First-principles data

[r2SCAN meta-GGA] CaSnF6 in Fm-3m: density = 3.03 g/cm³, energy above competing phases = -88 meV/atom, cohesive energy = 4.65 eV/atom
[r2SCAN meta-GGA] Co2NiB3 in Cmcm (remark: the magnetic order is undecided): magnetic moment = 0.00 μB/atom
[r2SCAN+U] Bi2CoHfO6 in R3: volume = 13.6 Å³/atom
[r2SCAN+rVV10] RbK3Cl5 in #12: density = 2.00 g/cm³, energy above competing phases = 43 meV/atom, cohesive energy = 3.15 eV/atom